Calculated properties

Sr₆PoSe₅ (space group C2/m, monoclinic) by r²SCAN+rVV10 -> cell volume per atom 31.9 Å³ per atom
CoMn (space group Cm, monoclinic) by r2SCAN -> cell volume per atom 12.2 Å³ per atom